DFT results

At the r2SCAN meta-GGA level, Al3Cs (space group I-4m2) shows a density of 3.17 g/cm³, an energy above competing phases of 11 meV/atom and a cohesive energy of 2.87 eV/atom.

According to r2SCAN meta-GGA, Ir3ZrB2 (space group P6/mmm) has a density of 14.78 g/cm³, a cohesive energy of 7.22 eV/atom and a states at Fermi level of 0.353 per eV per atom.

At the DFT (PBEsol) level, ScRuSb (space group I4/mmm) shows a density of 7.66 g/cm³ and a states at Fermi level of 0.58 per eV per atom.

Experiment gives AgI (iodyrite (hexagonal), P63mc) a density of 5.6 g/cm³. Experiment gives AgI (phase not stated) a cohesive energy of 108.3 kcal/mol, or 2.348 eV per atom. According to r²SCAN+rVV10, AgI (silver iodide) (space group P6_3/mmc) has a density of 6.94 g/cm³, an energy above competing phases of 16 meV/atom and a cohesive energy of 2.56 eV/atom.

At the r2SCAN meta-GGA level, Nb2ScC2 (space group R-3m) shows a density of 6.24 g/cm³, a cohesive energy of 7.08 eV/atom and a states at Fermi level of 0.54 per eV per atom.

At the r2SCAN meta-GGA level, Tc3MoZr2 (space group P6_3/mmc) shows a density of 9.13 g/cm³, a cohesive energy of 6.25 eV/atom and a states at Fermi level of 1.082 per eV per atom.

According to r²SCAN+rVV10, In2Ba3P4 (space group C2/c) has a density of 4.72 g/cm³, an energy above competing phases of -24 meV/atom and a cohesive energy of 3.93 eV/atom.

According to r2SCAN meta-GGA, OsZr2 (space group P-3m1) has a density of 10.89 g/cm³, a cohesive energy of 6.81 eV/atom and a states at Fermi level of 0.601 per eV per atom.

According to r2SCAN meta-GGA, BaRb2S2 (space group P-3m1) has a density of 3.48 g/cm³, an energy above competing phases of 82 meV/atom and a cohesive energy of 3.50 eV/atom.

At the r²SCAN+rVV10 level, KAsH2 (space group C2) shows a density of 2.36 g/cm³, an energy above competing phases of -2 meV/atom and a cohesive energy of 2.46 eV/atom.

At the r²SCAN+rVV10 level, Al2Pt2Ca (space group P4/nmm) shows a density of 8.79 g/cm³, an energy above competing phases of -16 meV/atom, a cohesive energy of 5.46 eV/atom and a states at Fermi level of 0.47 per eV per atom.

According to r2SCAN meta-GGA, AlNb6Te (space group F4_132) has a density of 8.26 g/cm³, an energy above competing phases of -3 meV/atom, a cohesive energy of 5.82 eV/atom and a states at Fermi level of 0.97 per eV per atom.